Calculated properties

According to DFT (r2SCAN), monoclinic Y<sub>2</sub>CaF<sub>8</sub> [C2/m] has a ΔE(VB1–VB2) of 0.02 eV.
At the r2SCAN+rVV10 level, Li2AgBr3 [Imm2] shows a ΔE(VB1–VB2) of 0.15 eV.
At the r2SCAN+rVV10 level, cubic ScNaRb<sub>2</sub>Br<sub>6</sub> [Fm-3m] shows a ΔE(VB1–VB2) of 0.00 eV.
At the r2SCAN+rVV10 level, triclinic C<sub>19</sub>H<sub>14</sub>IN [P-1] shows a ΔE(VB1–VB2) of 0.18 eV.
According to DFT (r2SCAN), CsKSnO3 [Cmcm] has a ΔE(VB1–VB2) of 0.01 eV.
According to DFT (r2SCAN), monoclinic PbAg<sub>3</sub>F<sub>7</sub> [Cm] has a ΔE(VB1–VB2) of 0.00 eV.
At the r2SCAN+rVV10 level, rhombohedral PbNa<sub>3</sub>Cs<sub>3</sub>Br<sub>8</sub> [R-3m] shows a ΔE(VB1–VB2) of 0.63 eV.
At the DFT (r2SCAN) level, ternary skutterudite Ge<sub>3</sub>Ir<sub>2</sub>Se<sub>3</sub> shows a ΔE(VB1–VB2) of 0.82 eV.
At the DFT (r2SCAN) level, rhombohedral Mg<sub>2</sub>SeS [R-3m] shows a ΔE(VB1–VB2) of 0.00 eV.
At the DFT (r2SCAN) level, tetragonal Ga<sub>5</sub>CuSe<sub>8</sub> [P-42m] shows a ΔE(VB1–VB2) of 0.00 eV.
At the r2SCAN+rVV10 level, K3VS4 [Pnma] shows a ΔE(VB1–VB2) of 0.05 eV.
At the DFT (r2SCAN) level, kyawthuite (bismuth antimonate) [C2/c] shows a ΔE(VB1–VB2) of 0.40 eV.